Calculated properties

r2SCAN+D3(BJ)-ATM run on RbHS (Cmcm) finished: static permittivity = 6
HSE06 hybrid DFT run on monoclinic Zr6ScGa2P3 (C2/m, no. 12) finished: density of states within about 0.4 eV of the Fermi level = 0.627 states/eV per atom, shear modulus (Hill average) = 28.94 GPa, Young's modulus (Hill average) = 79.04 GPa, Poisson's ratio (Hill average) = 0.365, longitudinal speed of sound in a polycrystal = 4.924 km/s, transverse speed of sound in a polycrystal = 2.267 km/s
GGA-PBEsol run on tetragonal MgHg4Se2Te3 (I-4m2, no. 119) finished: volume = 32 Å³ per atom
r2SCAN meta-GGA run on tetragonal MnPtCu2 (I4/mmm, no. 139), +3% uniaxial strain along [110] finished: lattice constant a = 3.797 Å, lattice constant c = 7.415 Å, density = 11.72 g/cm³, mean distance to the nearest neighbour = 2.646 Å, shortest distance from Cu to its first shell of neighbours = 2.646 Å, longest distance from Cu to its first shell of neighbours = 2.723 Å
GGA-PBEsol run on monoclinic Fr2AsOCl3F2 (Cm, no. 8) (remark: doubtful: two programs disagree under PBEsol) finished: mean electron mass = 0.82 electron masses
HSE06 hybrid DFT run on orthorhombic Zr3NiO (Cmcm, no. 63) finished: density of states within about 0.2 eV of the Fermi level = 0.459 states/eV per atom
r2SCAN meta-GGA run on tetragonal TaNbRu4Pt2 (I4/mmm, no. 139) finished: lattice constant a = 5.540 Å, lattice constant c = 7.694 Å, density = 15.03 g/cm³, mean distance to the nearest neighbour = 2.745 Å
HSE06 hybrid DFT run on Cd4ZnS4Se (R3m), +3.6% biaxial strain in the (0001) plane, other dimensions held finished: theoretical smallest direct gap = 1.884 eV
GGA-PBEsol run on Pd3Pt (I4/mmm) finished: resistivity at 300 K = 11 μΩ cm
DFT-LDA run on orthorhombic Ba3SSe2 (Immm, no. 71) finished: energy of formation = -2.1 eV per atom
r2SCAN meta-GGA run on LiRuO3 (P21/m) finished: volume = 12 Å³ per atom
HSE06 hybrid DFT run on monoclinic Ba2MgO2Cl2 (C2/m, no. 12) finished: theoretical smallest direct gap = 5.356 eV
MACE-MPA-0 (machine-learned potential) run on hexagonal MgYZn4 (P6/mmm, no. 191) finished: shear modulus (Hill average) = 35.56 GPa, Young's modulus (Hill average) = 88.92 GPa, elastic constant C11 = 130.1 GPa, elastic constant C12 = 36.09 GPa, elastic constant C13 = 33.14 GPa, elastic constant C33 = 82.30 GPa
GGA-PBEsol run on trigonal SrCa2O3 (P-3m1, no. 164) finished: energy of formation = -3.0 eV per atom
HSE06 hybrid DFT run on triclinic ZnInGaSe2STe (P1, no. 1) finished: theoretical band gap = 2.1 eV
GGA-PBEsol run on orthorhombic TiMo5RuAg (Pmm2, no. 25) finished: volume = 15 Å³ per atom
DFT-LDA run on trigonal SrMg2P2 (P-3m1, no. 164) (remark: doubtful: it includes the strain energy of another functional's geometry) finished: energy of formation = -1.0 eV per atom
HSE06 hybrid DFT run on monoclinic LuTaS4 (P2/c, no. 13) finished: volume = 21 Å³ per atom
GGA-PBEsol run on monoclinic ScNbO4 (scandium orthoniobate) (C2/m, no. 12) finished: volume = 14 Å³ per atom
r2SCAN meta-GGA run on monoclinic Ni3Ag (C2/m, no. 12) finished: net moment = 0.5 μB per atom
r2SCAN meta-GGA run on orthorhombic Ba2MgCd3Ge4 (C222, no. 21), -0.5% biaxial strain in the (001) plane finished: longest distance from Mg to its first shell of neighbours = 2.760 Å, strain normal to the (001) plane = 0.407 %
r2SCAN+D3(BJ) run on SrSb3 (C2/m) finished: energy of formation = -0.5 eV per atom
DFT-LDA run on cubic La2InGa (Fm-3m, no. 225) finished: energy of formation = -0.5 eV per atom
PET-MAD-S 1.6 (machine-learned potential) run on SrYAgSe3 (C2/m) finished: energy of formation = -1.8 eV per atom